Calculations on Sc$_2$Co$_2$Ni$_{15}$ (#166) with r²SCAN yield a minimum Co–Co interatomic distance of 2.30 angstrom, a minimum Ni–Ni interatomic distance of 2.34 angstrom and a Sc–Ni nearest-neighbor distance of 2.83 angstrom.
With r²SCAN, we obtain for CaAgW$_2$O$_8$ (#2) a W–O nearest-neighbor distance of 1.75 angstrom, an Ag–O nearest-neighbor distance of 2.09 angstrom and a Ca–O nearest-neighbor distance of 2.29 angstrom.
With r²SCAN, we obtain for La$_2$Au$_3$ (#139) a La–Au nearest-neighbor distance of 3.13 angstrom.
Calculations on C6H20CoN2O12 (P-1) with r2SCAN+U+rVV10 yield a H–O nearest-neighbor distance of 0.97 angstrom, a N–H nearest-neighbor distance of 1.03 angstrom, a H–C nearest-neighbor distance of 1.09 angstrom, a C–O nearest-neighbor distance of 1.25 angstrom and a Co–O nearest-neighbor distance of 2.05 angstrom.
With r2SCAN+U, we obtain for Cr(SO$_4$)$_2$ (#146) a S–O nearest-neighbor distance of 1.42 angstrom and a Cr–O nearest-neighbor distance of 1.90 angstrom.
With r²SCAN, we obtain for CaMgSnO$_4$ (#74) a Sn–O nearest-neighbor distance of 2.04 angstrom, a Mg–O nearest-neighbor distance of 2.13 angstrom and a Ca–O nearest-neighbor distance of 2.19 angstrom.
With r²SCAN, we obtain for Ta4CuP (P4/mcc) a minimum Cu–Cu interatomic distance of 2.51 angstrom, a minimum P–P interatomic distance of 2.51 angstrom and a Ta–P nearest-neighbor distance of 2.59 angstrom.
Calculations on RaMnS3 (P63/mmc) with r²SCAN yield a Mn–S nearest-neighbor distance of 2.35 angstrom and a Ra–S nearest-neighbor distance of 3.42 angstrom.
With r²SCAN, we obtain for VPd6Au5 (Immm) a Pd–Au nearest-neighbor distance of 2.74 angstrom and a V–Pd nearest-neighbor distance of 2.75 angstrom.
Calculations on Ca$_3$Ag$_9$Al$_2$ (#71) with r²SCAN yield an Ag–Al nearest-neighbor distance of 2.69 angstrom, a minimum Ag–Ag interatomic distance of 2.71 angstrom and a Ca–Ag nearest-neighbor distance of 3.17 angstrom.
With r²SCAN, we obtain for Sr$_3$Ca$_2$Au (#71) a Sr–Au nearest-neighbor distance of 3.03 angstrom and a Sr–Ca nearest-neighbor distance of 3.98 angstrom.
With r²SCAN, we obtain for Mn2Pd5Au5 (C2/m) a Mn–Pd nearest-neighbor distance of 2.76 angstrom, a Pd–Au nearest-neighbor distance of 2.77 angstrom and a minimum Au–Au interatomic distance of 2.81 angstrom.
With r2SCAN+rVV10, we obtain for CsLuSe2 (P63/mmc) a Lu–Se nearest-neighbor distance of 2.83 angstrom and a Cs–Se nearest-neighbor distance of 3.54 angstrom.
Calculations on Cm$_2$O$_2$(CN$_2$) (#164) with r²SCAN yield a C–N nearest-neighbor distance of 1.23 angstrom and a closest curium–oxygen separation of 2.32 angstrom.
Calculations on La$_2$Ni$_4$AgSn$_3$ (#115) with r²SCAN yield a Ni–Sn nearest-neighbor distance of 2.50 angstrom, a Ni–Ag nearest-neighbor distance of 2.58 angstrom and a La–Ni nearest-neighbor distance of 3.33 angstrom.
Calculations on Pd$_8$AgBi$_2$ (#71) with r²SCAN yield a Pd–Bi nearest-neighbor distance of 2.76 angstrom, a minimum Pd–Pd interatomic distance of 2.78 angstrom and a Pd–Ag nearest-neighbor distance of 2.79 angstrom.
With r²SCAN, we obtain for Fe$_2$CuGe$_2$ (#51) a Fe–Ge nearest-neighbor distance of 2.40 angstrom, a minimum Cu–Cu interatomic distance of 2.46 angstrom and a minimum Fe–Fe interatomic distance of 2.46 angstrom.
Calculations on Mg2RuZn (Imm2) with r²SCAN yield a Ru–Zn nearest-neighbor distance of 2.60 angstrom, a Mg–Ru nearest-neighbor distance of 2.72 angstrom and a Mg–Zn nearest-neighbor distance of 2.72 angstrom.
With r2SCAN+rVV10, we obtain for KLiCeS3 (P21/m) a Li–S nearest-neighbor distance of 2.40 angstrom, a Ce–S nearest-neighbor distance of 2.63 angstrom and a K–S nearest-neighbor distance of 3.28 angstrom.
Calculations on CuNpBr$_6$ (#5) with r2SCAN+rVV10 yield a Cu–Br nearest-neighbor distance of 2.39 angstrom and a Np–Br nearest-neighbor distance of 2.67 angstrom.
Calculations on V6RuIr (Amm2) with r²SCAN yield a minimum V–V interatomic distance of 2.54 angstrom, a V–Ir nearest-neighbor distance of 2.56 angstrom and a V–Ru nearest-neighbor distance of 2.56 angstrom.
Calculations on GdRu$_2$CP (#63) with r²SCAN yield a Ru–C nearest-neighbor distance of 1.86 angstrom, a Ru–P nearest-neighbor distance of 2.43 angstrom and a Gd–C nearest-neighbor distance of 2.64 angstrom.
Calculations on Ti3VS4 (P2/m) with r²SCAN yield a V–S nearest-neighbor distance of 2.47 angstrom and a Ti–S nearest-neighbor distance of 2.48 angstrom.
Calculations on Rb$_4$RhSbBr$_{12}$ (#123) with r2SCAN+rVV10 yield a Rh–Br nearest-neighbor distance of 2.50 angstrom, a Sb–Br nearest-neighbor distance of 2.59 angstrom and a Rb–Br nearest-neighbor distance of 3.53 angstrom.